DFT results

Calculations on HoPtSb (F-43m) with r²SCAN yield an energy of formation of -1.38 eV/atom.
With r²SCAN, we obtain for BaPd2Al5 (Immm) an energy of formation of -0.64 eV/atom.
Calculations on Ge₅Te₆ (No. 148) with r²SCAN yield an energy of formation of -0.01 eV/atom.
Calculations on NiS₃O₉ (No. 9) with r²SCAN+U yield an energy of formation of -1.33 eV/atom.
Calculations on margarosanite (Ca₂PbSi₃O₉) with r²SCAN yield an energy of formation of -2.98 eV/atom.
With r²SCAN, we obtain for Ca₄LaTe₅ (No. 87) an energy of formation of -1.87 eV/atom.
With r²SCAN, we obtain for antiperovskite Nd₃InC an energy of formation of -0.47 eV/atom.
With r²SCAN, we obtain for Cu₂CdSiSe₄ (No. 111) an energy of formation of -0.43 eV/atom.
Calculations on L10 FeNi with r²SCAN yield an energy of formation of -0.10 eV/atom.
Calculations on Bi₃ScS₆ (No. 148) with r²SCAN yield an energy of formation of -0.82 eV/atom.
With r²SCAN+rVV10, we obtain for Y₃Ag (No. 62) an energy of formation of -0.13 eV/atom.
With vdW-DF3-opt2, we obtain for Bi₂SnTe₄ (No. 166) an energy of formation of -0.25 eV/atom. In experiments on it, the formation enthalpy is -170.5 kJ/mol (298 K, EMF).
Calculations on Rb₂NaTmCl₆ (No. 225) with r²SCAN+rVV10 yield an energy of formation of -2.48 eV/atom.
With r²SCAN+rVV10, we obtain for Mg3ZnSe4 (P-43m) an energy of formation of -1.28 eV/atom.
Calculations on Cu2SiSe3 (Cc) with B3LYP yield an energy of formation of -0.42 eV/atom.
With r²SCAN, we obtain for PtAu (P4/mmm) an energy of formation of 0.08 eV/atom.